DFT results

Compound & Symmetry & Case & Theory & Directionally averaged hole effective mass (harmonic mean) [m₀] & Strain energy [meV/atom] & Mean in-plane stress (negative in compression) [GPa] \\
\hline
SnHfO$_{3}$ & R-3 & -4.5% biaxial strain parallel to (0001) & LDA & 0.442 & 47.65 & -10.75 \\